DFT results

We ran DFT-PBEsol on KRbBi2F8 [P2/m] and found that its average distance from the K site to its 8 nearest neighbors is 2.798 angstrom.